When C26H30Co2N16O6 [P-1] is calculated with r2SCAN+rVV10 shifted to the HSE06 gap, the E_onset (direct absorption, α = 10/μm) is 3.97 eV.
When the Mn-Co compound MnCo3 [P4/mmm] is calculated with r2SCAN+SOC, the anisotropy constant K is -1.14 MJ/m³ and the MAE is -0.083 meV per magnetic atom.
When Ba3Fe2HfO8 (barium iron hafnium oxide) [P-3m1] is calculated with r2SCAN+SOC, the orbital contribution to the Fe magnetic moment with spins oriented along the c axis is 0.012 μ_B and the m_orb(Fe) for M ∥ a is 0.014 μ_B.
We ran r2SCAN meta-GGA on the Sr-Co-Ga compound Sr2CoGa6 [C2/m] and found that its electronic DOS g(E_F) is 0.43 per eV per atom and its band value of the electronic specific heat coefficient is 9.09 mJ/(mol K²).
We ran HSE06+SOC on KAuSe2 (potassium gold selenide) [P4/mbm] and found that its intrinsic a-axis thermopower at 900 K is 661 uV/K and its c-axis Seebeck coefficient α_c (undoped, T = 900 K) is -950 uV/K.
When F on O's site next to N on O's site in alpha-quartz SiO2 [P3221] is calculated with r2SCAN meta-GGA (remark: F_O–N_O(-1) is lower with its parts further apart), the metastable (-2/-1) level relative to the valence band maximum is 4.59 eV.
We ran r2SCAN meta-GGA on Na2P2S6 [P2_1/m] and found that its polaron mass for electrons is 8.2 m₀.
We ran r2SCAN meta-GGA on the Nb-Pd-Au compound Nb3PdAu [I4mm] and found that its V_zz(Au) is -12.5 ×10²¹ V/m² and its EFG asymmetry parameter η at the Au site is 0.00.
When AgSrSeF [P4/nmm] is calculated with HSE06+SOC, the σ_aa/τ at zero doping and T = 900 K is 3.2e-05 ×10¹⁸ per Ω m s and the relaxation-time-normalized electrical conductivity of the undoped crystal parallel to the c axis at 900 K is 1.6e-05 ×10¹⁸ per Ω m s.
When AuOCl [R-3] is calculated with r2SCAN meta-GGA, the V_zz(Au) is 6.91 ×10²¹ V/m², the EFG asymmetry parameter η at the Au site is 0.42, the magnitude of C_Q(Au) is 91.4 MHz and the highest nuclear quadrupole resonance frequency of gold is 47.0 MHz.
We ran r2SCAN+SOC on As8Te9 [R-3m] (remark: The undoped crystal's own electrons and holes change the coefficient by 10 μV/K or more up to 10¹⁹ per cm³ at 300 K, up to 10²⁰ at 600 K and up to 10²⁰ at 900 K, and the second set's often at heavier doping and lower temperature too. Those values, of which some even have their sign reversed, hang on the overlap, and on giving electrons and holes the same relaxation time. r2SCAN can close a real gap. HSE06 gives these bands no gap) and found that its relaxation-time-normalized electrical conductivity of the undoped crystal parallel to the c axis at 300 K is 1.0 ×10¹⁸ per Ω m s.
When Mg2FeGa3 [Cmcm] is calculated with r2SCAN+SOC, the m_orb(Fe) for M ∥ a is 0.065 μ_B and the orbital contribution to the Fe magnetic moment with spins oriented along the c axis is 0.064 μ_B.
We ran r2SCAN+U on MnInGaO4 (manganese indium gallium oxide) [Imma] and found that its √⟨u²⟩ per Cartesian component for Mn at 298 K is 0.078 angstrom, its √⟨u²⟩ per Cartesian component for In at 298 K is 0.066 angstrom, its √⟨u²⟩ per Cartesian component for Ga at 298 K is 0.064 angstrom and its √⟨u²⟩ per Cartesian component for O at 298 K is 0.075 angstrom.
We ran r2SCAN+U on SrCoOsO6 (strontium cobalt osmium oxide) [P312] and found that its V_zz(Os) is -22.6 ×10²¹ V/m², its EFG asymmetry parameter η at the Os site is 0.08, its magnitude of C_Q(Os) is 471 MHz and its highest nuclear quadrupole resonance frequency of osmium is 236 MHz.
We ran r2SCAN+SOC on K2FeF5·H2O [C2/c] and found that its anisotropy constant K is 0.023 MJ/m³ and its MAE is 0.022 meV per magnetic atom.
We ran r2SCAN+rVV10 on Na2USnSe4 (sodium uranium tin selenide) [P2/m] and found that its energy above the convex hull is 25 meV/atom.